Simulation summary

According to hybrid DFT (HSE06), a neutral Se-on-Te antisite defect in SrAl2Se2Te2 (space group Cccm, No. 66) (28 atoms per supercell) has a computed largest Eg near the Fermi energy of 2.964 eV and a computed ε(lowest unoccupied) − ε(highest occupied) of 2.964 eV.
According to DFT (r2SCAN), Sn replacing vanadium in CV2 (space group P-3m1, No. 164) (x_Sn = 16.7%) has a cell parameter a of 2.935 angstrom, a c-axis length of 4.717 angstrom, an average distance from the dopant site to its 3 nearest neighbors of 2.402 angstrom and a per-atom volume change ΔV/V0 of 9.052 %.
According to PET-OMat-S (machine-learned potential), CoTi2Si2 (space group P4/mbm, No. 127) has an elastic tensor component C44 of 128.7 GPa, a ν_VRH of 0.239, a longitudinal sound speed in the polycrystalline material of 7.715 km s⁻¹, a transverse elastic wave velocity in the polycrystal of 4.521 km s⁻¹ and a θD^el of 621.5 K.
At the DFT (PBEsol) level, the neutral Xe interstitial in PdZn2F6 (space group P-31m, No. 162) (supercell size: 27 atoms, reference: pure elements) (remark: doubtful: a missing or small moment may come from starting with too little spin, or none) shows a ΔEf of 2.51 eV.
According to PET-OMat-S (machine-learned potential), SrCa3Pt2Cu2Al8 (space group Cm, No. 8) has a transverse elastic wave velocity in the polycrystal of 2.772 km s⁻¹ and a θD^el of 335.2 K.
According to HSE06+D3, a freestanding sheet of indium monosulfide (space group R-3m, No. 166) (3L) has an electron affinity of 4.41 eV.
At the hybrid DFT (HSE06) level, Mo replacing Nb in Zr3NbN4 (space group R-3m, No. 166) (1 out of 4) shows an average DOS within approximately ±0.4 eV of the Fermi level of 0.283 states/eV per atom.
According to hybrid DFT (HSE06), Au substituting for Rh (site 1 of 3) in Zr3MoRh2 (space group P-3m1) (1 in 12) has an energy of substitution of 1.47 eV.
According to DFT (PBEsol), the Sr2AlBiO6 (100) surface (space group I4/m, No. 87) (film 11.1 angstroms in thickness) has an E_vac − E_VBM of 5.79 eV.
According to DFT (r2SCAN), Ru replacing Ag (4-fold site) in Ag6SiSO8 (space group I41/amd, No. 141) (1 out of 12) (remark: doubtful: the moment doesn't fit the electron count, so bands are partly filled on this k-mesh) has a cell spin magnetic moment of 3.675 Bohr magnetons and a largest local spin magnetic moment μ_spin of 2.719 Bohr magnetons.
According to hybrid DFT (HSE06), CaHfN2 (space group R-3m, No. 166) has a computed VBM–CBM gap of 1.48 eV.
At the PET-OMAD-S (machine-learned potential) level, AlIn2Sb3 (space group Imm2) shows an average volume per atom of 25.7 Å^3/atom.
At the mBEEF level, Hf2MoPtSi2 (space group Pmc21, No. 26) shows an average DOS within approximately ±0.4 eV of the Fermi level of 0.634 states/eV per atom.
At the PET-MAD-S 1.6 (machine-learned potential) level, AgTeF6 (space group Fm-3m) shows a bulk modulus of 41 GPa.
According to PET-OMat-S+D3(BJ) (machine-learned potential), Mg3WO6 (space group P21/c, No. 14) has an average volume per atom of 10.4 Å^3/atom.
At the DFT (PBEsol) level, Cd substituting for In (next to 3 Bi, 6 In and 3 Sn) in In3SnBi (space group C2/m) (1 in 18) (remark: doubtful: the k-mesh, or the interpolation on it, may be too coarse) shows a cell parameter a of 10.67 angstrom, a lattice constant b of 4.754 angstrom and a c-axis length of 10.64 angstrom.
At the rev-vdW-DF2 level, BiSbSTe2 (space group Cm, No. 8) shows a cell parameter a of 19.78 angstrom, a lattice constant b of 4.240 angstrom, a c-axis length of 7.347 angstrom, a D_calc of 6.717 g/cc, an average nearest-neighbor distance of 2.913 angstrom and a conventional unit cell angle β of 97.22 deg.
At the hybrid DFT (HSE06) level, a neutral vacant As site in SrAsH (space group R3m, No. 160) (supercell size: 36 atoms, reference: pure elements) (remark: doubtful: it includes the strain energy of another functional's geometry) shows a ΔEf of 2.45 eV.
At the SCAN+rVV10 level, MoPbO4 (space group I41md, No. 109) (remark: doubtful: it includes the strain energy of another functional's geometry) shows a ΔE_mix vs. P42/mnm PbO2 and P42/mnm MoO2 of -184.0 meV/atom.
At the EAM (force field) level, TaPd2Cu (space group I4/mmm, No. 139) (remark: doubtful: it relaxed to a cell whose proportions differ from the given one's by over 8%; without LO-TO splitting) shows an ω_max(Γ) of 213 cm⁻¹.
According to DFT (PBEsol), a neutral vacant Ga site in CuInGa4O8 (space group F-43m, No. 216) (28 atoms per supercell) has an average DOS within approximately ±0.4 eV of the Fermi level of 0.298 states/eV per atom, a spin polarization near the Fermi level of -60.04 %, a cell spin magnetic moment of 3 Bohr magnetons and a largest local spin magnetic moment μ_spin of 0.689 Bohr magnetons.
According to MACE-MPA-0 (machine-learned potential), In2Al2AsSb3 (space group P3m1, No. 156) (remark: without LO-TO splitting) has an ω_max(Γ) of 318 cm⁻¹.
At the HSE12 level, the (010) surface of Cs2BaCd2Te4 (space group C2/m) (7.1 Å film) shows an E_vac − E_VBM of 3.81 eV.
According to GW (G0W0@HSE06), Al replacing Ga (4-fold site) in MgZnGa4O8 (space group R3m, No. 160) (1 out of 16) has a computed largest Eg near the Fermi energy of 5.085 eV and a computed ε(lowest unoccupied) − ε(highest occupied) of 5.085 eV. Experiment gives undoped Zn0.5Mg0.5Ga2O4 (alloy, spinel, Fd-3m) a band gap of 4.75 eV (single crystal).
At the DFT (r2SCAN) level, CsTlK2S2 (space group Pmn21, No. 31) shows a formation enthalpy of -1.06 eV atom⁻¹.
At the optB88-vdW level, Bi replacing Al in CsCl-type rhodium aluminide (1 out of 16) shows an average DOS within approximately ±0.4 eV of the Fermi level of 0.497 states/eV per atom.
According to DFT (PBEsol), La8Ir3 (space group R-3, No. 148) has an average volume per atom of 31.2 Å^3/atom.
At the hybrid DFT (HSE06) level, Ba4SrZn5 (space group P4/mmm) (remark: doubtful: it includes the strain energy of another functional's geometry) shows a formation enthalpy of -0.14 eV atom⁻¹.
According to DFT-LDA, a neutral vacant Ga site (site 2 of 4) in In2Ga2SSe3 (space group P3m1, No. 156) (48 atoms per supercell) (remark: doubtful) has a cell spin magnetic moment of 0.000 Bohr magnetons and a largest local spin magnetic moment μ_spin of 0.000 Bohr magnetons.
At the PBEsol+DMFT level, CaFe3O4 (space group Pm-3m, No. 221) shows a computed VBM–CBM gap of 2.84 eV.
According to DFT (PBEsol), YRhPdZn (space group F-43m, No. 216) has a lowest q = 0 optical phonon frequency ν_opt (minus sign if imaginary) of 122.3 cm⁻¹.
At the hybrid DFT (HSE06) level, a neutral vacant Mg site in MgTiPt6 (space group P4/mmm, No. 123) (32 atoms per supercell) shows an average DOS within approximately ±0.4 eV of the Fermi level of 0.548 states/eV per atom.